DFT results

At the HLE16 level, Zn₄HgCdSe₆ in P3m1, #156 shows a harmonic mean of the directional hole effective masses of 0.553 m_e.
According to HSE06 hybrid DFT, wolframite-type MgWO4 in P2/c (-1% uniaxial strain along [010]) (remark: doubtful: two programs disagree under PBEsol) has a harmonic mean of the directional hole effective masses of 2.281 m_e.
At the TASK level, LiYbTe2 in Imma shows a harmonic mean of the directional hole effective masses of 0.426 m_e.
According to HSE06+D3, C6H2B2Cl2Se4 in P-1 (at 2 GPa) (remark: doubtful) has a harmonic mean of the directional hole effective masses of 2.025 m_e.
According to v2-sregTM, HgSe in Pnma, #62 has a harmonic mean of the directional hole effective masses of 0.706 m_e. When HgSe (zinc blende, F-43m) is measured, the hole mass is 0.78 m_e (single value).
According to r2SCAN+rVV10, CrAgP₂S₆ in P2/c, #13 (+2.4% uniaxial strain along [001], other dimensions held) (remark: not the ground state; doubtful) has a harmonic mean of the directional hole effective masses of 0.993 m_e.
According to DFT (PBEsol), SrBaPBr in R3m, #160 (remark: doubtful) has a harmonic mean of the directional hole effective masses of 0.782 m_e.
At the SCAN+rVV10 level, SnAl₄Sb₂Se in I4̄2m, #121 shows a harmonic mean of the directional hole effective masses of 0.268 m_e.
According to r2SCAN meta-GGA, PtZrSr₂O₆ in I4/m, #87 (remark: doubtful) has a harmonic mean of the directional hole effective masses of 1.883 m_e.
At the HSE06 hybrid DFT level, BaRbCl₃ in P4/mbm, #127 (remark: doubtful: two programs disagree under PBEsol) shows a harmonic mean of the directional hole effective masses of 2.717 m_e.
At the r2SCAN meta-GGA level, TiHfCd₂O₆ in R3, #146 (+1.5% uniaxial strain along [0001]) (remark: doubtful) shows a harmonic mean of the directional hole effective masses of 1.758 m_e.
At the DFT (PBEsol) level, ZrAl₂BaO₆ in R32, #155 (at 6 GPa) shows a harmonic mean of the directional hole effective masses of 1.001 m_e.
At the r2SCAN+D3(BJ) level, Nb₁₃LiO₃₃ in C2/m, #12 (+1.5% shear strain between [100] and [010]) (remark: doubtful: the cells may differ in a second way, such as a distortion that only some of them made, so their differences needn't come from the stated change) shows a harmonic mean of the directional hole effective masses of 7.733 m_e and an energy relative to the unstrained structure of 0.130 meV/atom.
At the optB88-vdW level, TiHf₂SiO₈ in P2/m, #10 (at 9 GPa) shows a harmonic mean of the directional hole effective masses of 1.804 m_e.
According to r2SCAN meta-GGA, GaBP₂ in R3m, #160 has a harmonic mean of the directional hole effective masses of 0.273 m_e, a shear modulus (VRH average) of 84.34 GPa, a Hill-averaged Young's modulus of 202.8 GPa, a stiffness matrix element C11 of 220.8 GPa and a stiffness matrix element C12 of 51.52 GPa.
At the DFT (PBEsol) level, Ca2NbN3 in C2/c (-1% biaxial strain in the (010) plane) shows a harmonic mean of the directional hole effective masses of 1.776 m_e, an energy relative to the unstrained structure of 1.685 meV/atom and a half-trace of the in-plane stress tensor (compression negative) of -1.681 GPa.
At the optB88-vdW level, cubic BaTiO3 in Pm-3m (remark: doubtful) shows a harmonic mean of the directional hole effective masses of 1.116 m_e.
According to HSE06+D3, C₁₀H₆Cl₂N₂S₂ in P1̄, #2 (at 1 GPa) (remark: doubtful) has a harmonic mean of the directional hole effective masses of 5.187 m_e.
At the DFT (PBEsol) level, TiHfSi₂C₄ in P3m1, #156 shows a harmonic mean of the directional hole effective masses of 1.222 m_e and a median optical transition energy of 3.406 eV.
According to r2SCAN meta-GGA, calcite-type FeBO₃ in R3̄c, #167 has a harmonic mean of the directional hole effective masses of 1.042 m_e and a maximum atom-resolved spin moment of 4.109 Bohr magnetons. Experimentally, it has an ordered moment of 4.7 μB (for Fe, 77 K).
At the TASK level, Sn₂SeTe in Pmn2₁, #31 (+1.6% uniaxial strain along [100]) shows a harmonic mean of the directional hole effective masses of 0.201 m_e.
According to r2SCAN+D4, CH₃F₂NOS in P1̄, #2 (at 1 GPa) (remark: doubtful) has a harmonic mean of the directional hole effective masses of 6.046 m_e.
According to mTASK, zinc-blende GaN (-0.8% uniaxial strain along [110]) has a harmonic mean of the directional hole effective masses of 0.375 m_e. In the lab, unstrained GaN (P63mc) shows a hole mass of 0.6 m_e (300 K).
At the OFR2 level, C₈H₁₀ in P2₁/c, #14 (remark: doubtful) shows a harmonic mean of the directional hole effective masses of 6.541 m_e.